{"compound": "platinum (111) surface, bare before adsorption, with 1.2 × 10¹⁴ O atoms/cm² adsorbed", "system": "reaction 1/2 O2(g) → O(surface), surface unit cell of 0.80 nm²", "method": "RPBE//r2SCAN+rVV10", "remark": "r2SCAN+rVV10 missed its lab check; r2SCAN+rVV10's magnetism here may be an artefact", "integral reaction energy at this coverage, averaged from zero coverage [eV]": -0.81}
{"compound": "amorphous HfO2 with an initial OH coverage of 6.7 nm⁻², after substitution of 5.0 OH/nm² by Cl", "system": "reaction OH(surface) + HCl(g) → Cl(surface) + H2O(g), surface unit cell of 1.20 nm²", "method": "rev-vdW-DF2//r2SCAN+rVV10", "remark": "not checked against measurements; a rebuilt layer, which a real surface needn't reach; one patch of a glass that a learned potential made", "integral reaction energy at this coverage, averaged from zero coverage [eV]": -0.23, "mean differential reaction energy over the coverage step from 3.3 per nm² to this coverage [eV]": 0.05}
{"compound": "molybdenum (110) surface, bare before adsorption, with 10.7 × 10¹⁴ S atoms/cm² adsorbed", "system": "reaction H2S(g) → S(surface) + H2(g), surface unit cell of 0.84 nm²", "method": "r2SCAN+rVV10", "remark": "this method missed its lab check", "integral reaction energy at this coverage, averaged from zero coverage [eV]": -2.41}
{"compound": "copper (110) surface, bare before adsorption, with 11.2 × 10¹⁴ Cl atoms/cm² adsorbed", "system": "reaction 1/2 Cl2(g) → Cl(surface), surface unit cell of 0.72 nm²", "method": "RPBE//r2SCAN+rVV10", "remark": "r2SCAN+rVV10 missed its lab check; a rebuilt layer, which a real surface needn't reach", "integral reaction energy at this coverage, averaged from zero coverage [eV]": -1.18, "mean differential reaction energy over the coverage step from 8.4 per nm² to this coverage [eV]": -0.30}
{"compound": "Si(111):H (one H per top Si atom) after 2.6 nm⁻² of the H is displaced by I", "system": "reaction H(surface) + HI(g) → I(surface) + H2(g), surface unit cell of 1.15 nm²", "method": "rev-vdW-DF2//r2SCAN+rVV10", "remark": "r2SCAN+rVV10 missed its lab check on metals", "integral reaction energy at this coverage, averaged from zero coverage [eV]": -1.00, "mean differential reaction energy over the coverage step from 0.9 per nm² to this coverage [eV]": -1.00}
{"compound": "α-SiO2(0001) (quartz, bare siloxane termination + 0.7 adsorbed HF per nm²)", "system": "reaction HF(g) → HF(surface, split or whole), surface unit cell of 1.44 nm²", "method": "r2SCAN+rVV10", "remark": "not checked against measurements; a rebuilt layer, which a real surface needn't reach", "integral reaction energy at this coverage, averaged from zero coverage [eV]": -1.40}
{"compound": "aluminum (111) surface, bare before adsorption, with 4.8 × 10¹⁴ S atoms/cm² adsorbed", "system": "reaction 1/2 S2(g) → S(surface), surface unit cell of 0.83 nm²", "method": "rev-vdW-DF2//r2SCAN+rVV10", "remark": "r2SCAN+rVV10 missed its lab check", "integral reaction energy at this coverage, averaged from zero coverage [eV]": -2.48, "mean differential reaction energy over the coverage step from 3.6 per nm² to this coverage [eV]": -2.13}
{"compound": "initially bare α-Al2O3(0001), after replacing 10.2 O per nm² by 2 F each", "system": "reaction O(surface) + 2 HF(g) → 2 F(surface) + H2O(g), 1.37 nm² cell", "method": "RPBE//r2SCAN+rVV10", "remark": "not checked against measurements; a rebuilt layer, which a real surface needn't reach", "integral reaction energy at this coverage, averaged from zero coverage [eV]": -1.74, "mean differential reaction energy over the coverage step from 7.3 per nm² to this coverage [eV]": -1.11}
{"compound": "Br adsorbed on clean Ge(100)-p(2×2) with tilted dimers, 9.4 atoms/nm²", "system": "reaction Br(g) → Br(surface), surface unit cell of 1.28 nm²", "method": "rev-vdW-DF2//r2SCAN+rVV10", "remark": "r2SCAN+rVV10 missed its lab check on metals; a rebuilt layer, which a real surface needn't reach", "integral reaction energy at this coverage, averaged from zero coverage [eV]": -2.64}
{"compound": "ruthenium (10-10) surface, bare before adsorption, with 6.5 × 10¹⁴ O atoms/cm² adsorbed", "system": "reaction H2O(g) → O(surface) + H2(g), surface unit cell of 0.92 nm²", "method": "RPBE//r2SCAN+rVV10", "remark": "r2SCAN+rVV10 missed its lab check; r2SCAN+rVV10's magnetism here may be an artefact", "integral reaction energy at this coverage, averaged from zero coverage [eV]": 0.06}
{"compound": "rearranged form of fluorinated β-Ga2O3(010), with terminal F and bridging F, after replacing 1.5 O per nm² by 2 F each", "system": "reaction O(surface) + F2(g) → 2 F(surface) + 1/2 O2(g), 1.37 nm² cell", "method": "HSE06//r2SCAN+rVV10", "remark": "not checked against measurements", "integral reaction energy at this coverage, averaged from zero coverage [eV]": -4.01}
{"compound": "hydrogen-terminated (100) surface of Si0.5Ge0.5 in the 2×1 reconstruction, each dimer atom singly capped, following adsorption of 3.3 oxygen atoms per square nanometer", "system": "reaction 1/2 O2(g) → O(surface), surface unit cell of 1.23 nm²", "method": "RPBE//r2SCAN+rVV10", "remark": "r2SCAN+rVV10 missed its lab check on metals; a rebuilt layer, which a real surface needn't reach; one random arrangement of the alloy", "integral reaction energy at this coverage, averaged from zero coverage [eV]": -3.17, "mean differential reaction energy over the coverage step from 1.6 per nm² to this coverage [eV]": -3.30}
{"compound": "initially bare AlN(10-10), after replacing 1.1 N per nm² by 3 F each", "system": "reaction N(surface) + 3 HF(g) → 3 F(surface) + NH3(g), 0.93 nm² cell", "method": "RPBE//r2SCAN+rVV10", "remark": "not checked against measurements", "integral reaction energy at this coverage, averaged from zero coverage [eV]": -6.22}
{"compound": "(0001) surface of GaN, three quarters of its topmost gallium atoms capped by OH and the remainder by H2O, after exchanging 5.7 OH per square nanometer for chlorine", "system": "reaction OH(surface) + HCl(g) → Cl(surface) + H2O(g), surface unit cell of 1.05 nm²", "method": "RPBE//r2SCAN+rVV10", "remark": "not checked against measurements; a rebuilt layer, which a real surface needn't reach; the polar slab has an unscreened field; the starting surface has a lower form", "integral reaction energy at this coverage, averaged from zero coverage [eV]": -0.40, "mean differential reaction energy over the coverage step from 2.9 per nm² to this coverage [eV]": -0.41}
{"compound": "initially adsorbate-free anatase TiO2(101) with 1.7 × 10¹⁴ O atoms/cm² replaced, 2 Br for each O", "system": "reaction O(surface) + Br2(g) → 2 Br(surface) + 1/2 O2(g), surface unit cell of 1.16 nm²", "method": "r2SCAN+rVV10", "remark": "not checked against measurements", "integral reaction energy at this coverage, averaged from zero coverage [eV]": 0.33}
{"compound": "TiN(100) + 11.2 Br/nm² (adsorbed on the bare surface)", "system": "reaction HBr(g) → Br(surface) + 1/2 H2(g), surface unit cell of 0.71 nm²", "method": "rev-vdW-DF2//r2SCAN+rVV10", "remark": "not checked against measurements; a rebuilt layer, which a real surface needn't reach", "integral reaction energy at this coverage, averaged from zero coverage [eV]": -0.92}
{"compound": "InP(110) + 2.7 Cl/nm² (adsorbed on the bare surface)", "system": "reaction Cl(g) → Cl(surface), surface unit cell of 1.47 nm²", "method": "HSE06//r2SCAN+rVV10", "remark": "r2SCAN+rVV10 missed its lab check on metals; a rebuilt layer, which a real surface needn't reach", "integral reaction energy at this coverage, averaged from zero coverage [eV]": -2.94}
{"compound": "β-Si3N4(0001) with 6.0 NH2 and 6.0 NH per nm², after replacing 2.0 NH2 per nm² by Br", "system": "reaction NH2(surface) + 1/2 Br2(g) → Br(surface) + 1/2 N2(g) + H2(g), surface unit cell of 1.50 nm²", "method": "rev-vdW-DF2//r2SCAN+rVV10", "remark": "not checked against measurements", "integral reaction energy at this coverage, averaged from zero coverage [eV]": -0.01}
{"compound": "originally bare (10-10) face of wurtzite-type ZnO after uptake of 8.9 HCl molecules per square nanometer", "system": "reaction HCl(g) → HCl(surface, split or whole), surface unit cell of 1.34 nm²", "method": "rev-vdW-DF2//r2SCAN+rVV10", "remark": "not checked against measurements; a rebuilt layer, which a real surface needn't reach", "integral reaction energy at this coverage, averaged from zero coverage [eV]": -1.58, "mean differential reaction energy over the coverage step from 6.0 per nm² to this coverage [eV]": -1.13}
{"compound": "pristine rutile SnO2(110) after adsorption of 2.3 HCl/nm²", "system": "reaction HCl(g) → HCl(surface, split or whole), surface unit cell of 1.29 nm²", "method": "RPBE//r2SCAN+rVV10", "remark": "not checked against measurements; sensitive to the slab's thickness", "integral reaction energy at this coverage, averaged from zero coverage [eV]": -1.53, "mean differential reaction energy over the coverage step from 1.6 per nm² to this coverage [eV]": -1.45}
{"compound": "initially bare diamond(100), with symmetric dimers (2×1), after adsorbing 23.7 F per nm²", "system": "reaction HF(g) → F(surface) + 1/2 H2(g), 1.01 nm² cell", "method": "HSE06//r2SCAN+rVV10", "remark": "r2SCAN+rVV10 missed its lab check on metals; a rebuilt layer, which a real surface needn't reach; r2SCAN+rVV10's magnetism here may be an artefact", "integral reaction energy at this coverage, averaged from zero coverage [eV]": -0.12}
{"compound": "single layer of MoS2 in which 0.7 sulfur atoms per nm² have each been exchanged for 2 O", "system": "reaction S(surface) + O2(g) → 2 O(surface) + 1/2 S2(g), surface unit cell of 1.40 nm²", "method": "HSE06//r2SCAN+rVV10", "remark": "not checked against measurements", "integral reaction energy at this coverage, averaged from zero coverage [eV]": -0.62}
{"compound": "reconstructed, F-bearing fluorinated monoclinic ZrO2(-111) after substitution of F for O (1.5 O sites per nm², 2 F per site)", "system": "reaction O(surface) + 2 HF(g) → 2 F(surface) + H2O(g), surface unit cell of 1.33 nm²", "method": "RPBE//r2SCAN+rVV10", "remark": "not checked against measurements; a rebuilt layer, which a real surface needn't reach", "integral reaction energy at this coverage, averaged from zero coverage [eV]": -1.36, "mean differential reaction energy over the coverage step from 0.8 per nm² to this coverage [eV]": -2.35}
{"compound": "nickel (110) surface, bare before adsorption, with 11.8 × 10¹⁴ H atoms/cm² adsorbed", "system": "reaction H(g) → H(surface), surface unit cell of 0.68 nm²", "method": "RPBE//r2SCAN+rVV10", "remark": "r2SCAN+rVV10 missed its lab check; its electronic state is in doubt", "integral reaction energy at this coverage, averaged from zero coverage [eV]": -2.54}